optB88-vdW//rev-vdW-DF2 predicts that the elementary step CH3CH2OH* → CH3CHOH* + H* over Ru(0001) in the presence of 1.3 adsorbed PhEt molecules per nm² (1.59 nm² cell, PhEt: ethylbenzene) (remark: not checked against measurements) has a ΔE_rxn (species adsorbed separately) of -0.03 eV. PBE0-D3(BJ) predicts that the gas-phase reaction Al(iPr-amd)(C2H5)2 → Al(CH3CH(CH3)NC(CH2)NCH(CH3)CH3)(C2H5) + C2H6 (iPr-amd: N,N'-diisopropylacetamidinate) (remark: not checked against measurements) has a ΔH_rxn at 298 K of 141.1 kJ/mol and an entropy of reaction at 298 K and 1 bar of 145 J/(mol K). r2SCAN+rVV10 predicts that GaN (wurtzite), Sc content 25% of cation sites ((0001) layer biaxially strained by -2%, one Ga36Sc12N48 quasirandom cell, no configurational averaging) has a cell volume divided by the number of cation sites of 23.45 Å3, a c/a ratio of 1.650, an average internal structural parameter u of 0.3757 and a mean biaxial stress (tension positive) of -7.2 GPa. r2SCAN meta-GGA predicts that an O atom (bonded to 3 In and 1 Zn; 3.47 Å from the defect) at interstitial H (charge -1; as H on metal; nearest metals In at 1.9 Å, In at 2.2 Å, In at 2.6 Å, In at 3.2 Å and In at 3.3 Å) in a-In–Ga–Zn–O with cation ratio In:Ga:Zn = 10:1:1 (remark: such values missed their lab check; a learned potential made the glass; usually not the lowest form at this charge) has a ¹⁷O quadrupolar coupling constant C_Q of 3.15 MHz and an electric field gradient asymmetry parameter of 0.60. scalar-relativistic r2SCAN predicts that a pair of neutral K and Au atoms in vacuum (lowest-lying state found, classical elastic scattering, repulsive part of the interaction, vs. relative kinetic energy) (remark: not checked against measurements) has an elastic momentum-transfer cross section Qm at 100 eV of 4.40 Å², an elastic momentum-transfer cross section Qm at 300 eV of 2.75 Å², an elastic momentum-transfer cross section Qm at 1000 eV of 1.52 Å² and an elastic momentum-transfer cross section Qm at 3000 eV of 0.793 Å². HSE06 ΔSCF on r2SCAN geometries predicts that a vacancy of O next to a vacancy of O in α-Al2O3 in R-3c (charge -2, atom: O with 3 Al at 1.79 to 1.85 Å, 2.5 Å from the defect) (remark: such values missed their lab check) has an O 1s XPS chemical shift relative to the defect-free host of -1.49 eV. r2SCAN meta-GGA predicts that oxygen vacancy in amorphous InGaZnO4 (cooling rate 270 K/ps) (site mean, EF set to the CBM, μ = ½E(O2)) (remark: a learned potential made the glass; not checked against measurements; some of its traps are shallow in r2SCAN, and may ionise in a larger cell) has an E_f (q = 0) of 3.66 eV. HSE06 hybrid DFT predicts that wurtzite-structure BeO (unstrained) (remark: not checked against measurements) has a c-axis longitudinal acoustic velocity with piezoelectric stiffening of 12.84 km/s.